Calculations on MoCo2 in Cmcm (under an applied pressure of 20 GPa) with r2SCAN meta-GGA yield a distance from molybdenum to the furthest atom in its first coordination sphere of 2.542 angstrom and a volumetric strain of -6.032 %.